First-principles data

According to transition-state theory with Eckart tunneling on r2SCAN-D4//ωB97X-D3(BJ), the gas-phase insertion Ti(N(CH3)2)2Cl2 + SiCl2 → Ti(N(CH3)2)2(SiCl3)Cl (remark: the same calculation in ωB97M-V missed its lab check on rates; overstated, as the saddle lies below the reactants; may be far slower at low pressure) has a log10 of the rate constant in cm³ molecule⁻¹ s⁻¹ (100 °C, high-pressure limit) of -10.0, a log10 of the rate constant in cm³ molecule⁻¹ s⁻¹ (200 °C, high-pressure limit) of -11.1, a log10 of the rate constant in cm³ molecule⁻¹ s⁻¹ (300 °C, high-pressure limit) of -11.9 and a log10 of the rate constant in cm³ molecule⁻¹ s⁻¹ (400 °C, high-pressure limit) of -12.4.
According to LAK on r2SCAN geometries, a Ga atom (bonded to 4 O; 3.71 Å from the defect) at an O vacancy holding one H (charge -1; as H on metal; the missing O was bonded to 3 Ga; nearest metals Ga at 1.7 Å, Ga at 1.9 Å, Ga at 2.1 Å, Ga at 3.1 Å and Ga at 3.3 Å) in Ga2O3 (amorphous) (remark: such values missed their lab check; a learned potential made the glass; metals trap two of the electrons; includes a lasting rearrangement of the glass) has a quadrupole coupling C_Q of ⁷¹Ga of -15.1 MHz.
At the DFT-LDA level, perovskite BaZrO3 with 1 Na for Ba and 1 F for O in 8 formula units (lowest arrangement found, stress-free, space group Amm2, pseudocubic axes a ≤ b ≤ c) (remark: the same calculation in r2SCAN+rVV10 missed its lab check; its symmetry isn't settled) shows a soft-mode frequency along a of 13 cm-1, a soft-mode frequency along b of 13 cm-1, a soft-mode frequency along c of 72 cm-1, a soft-mode share of the ionic permittivity along a of 0.77, a soft-mode share of the ionic permittivity along b of 0.77 and a soft-mode share of the ionic permittivity along c of 0.16.
According to LAK on r2SCAN geometries, a Zn atom (bonded to 4 O and 1 H; to 5 O without the defect; 1.79 Å from the defect) at an O vacancy with one H 2.3 Å away (charge -1; as H on metal; the missing O was bonded to 2 In and 2 Zn; the metals nearest to the vacant site are Zn at 1.6 Å, In at 1.8 Å, Zn at 1.9 Å, In at 2.3 Å and Ga at 3.4 Å) in amorphous phase of InGaZnO4 (270 K/ps quench) (remark: such values missed their lab check; a learned potential made the glass; it may ionize in a larger cell; metals trap two of the electrons, and in HSE06 such forms are almost never as stable as charge +1) has a quadrupole coupling C_Q of ⁶⁷Zn of -7.8 MHz.
According to r2SCAN molecular dynamics, the recoil ejection of Si from the surface of reconstructed variant of OH-bearing amorphous SiO2 (kick along the outward normal to the Si atom and not to its ligands, which has 4 Si-O bonds to the surface or its ligands and lies 2.57 Å below the highest atom, 1.45 nm² cell at 0 K, one trajectory after a recoil of 29.8 eV, the departing fragment being the kicked atoms with any ligands that hung on them, less any that have broken away) (remark: a learned potential made the glass) has a greatest force pulling the departing fragment back of 6.60 eV/Å and a rise of the departing fragment at the greatest force of 0.34 Å.
At the DFT (r2SCAN) level, RuSi [#221] (tensile loading in the [221] direction, uniaxial stress state) (remark: past the first instability in r2SCAN) shows a stiffness of the softest long-wavelength acoustic wave (at 7.5% tensile strain) of 61.2 GPa, a stiffness of the softest long-wavelength acoustic wave (at 10% tensile strain) of 48.7 GPa and a stiffness of the softest long-wavelength acoustic wave (at 15% tensile strain) of 22.1 GPa.
At the DD-PBE0 on HSE06 geometries level, the La–Ta complex (La_Zr–Ta_Hf) in HfZrO4 [#7] (polar orthorhombic phase, Hf and Zr in alternate (001) planes, charge +1, spin 1/2, about C1 symmetry, nucleus: O with 2 Zr at 2.03 to 2.18 Å and 1 Hf at 2.13 Å, 4.56 Å from the atom with the most spin) (remark: a lower, rearranged state exists) shows an isotropic ¹⁷O hyperfine coupling a of -2.38 MHz, an axial ¹⁷O hyperfine coupling b (A∥ = a + 2b) of -3.30 MHz, a quadrupole coupling eQVzz/h of ¹⁷O of 1.33 MHz and a net spin on the atom (in its Voronoi cell) of 0.018 electrons.
According to ωB97M-V/SMD//B3LYP-D4, the fifth transition state in the aqueous cleavage of the Ge-O bond of GeF3-OSi(OH)3 (a cluster model of a silicate of Ge) by OH⁻ (3 further explicit waters, etchant at 1 mol/L, associative path; at this point: H transfer) has a Ge-O Wiberg bond order (bond to the leaving group) of 0.43, an intrinsic atomic orbital charge on the central Ge of 1.78 e and an intrinsic atomic orbital charge on the leaving O of -0.93 e.